Calculated properties

TiNiGe [Pnma, No. 62], +1% uniaxial strain along [010] by DFT (r2SCAN) (remark: without LO-TO splitting) => highest zone-center phonon 309 cm-1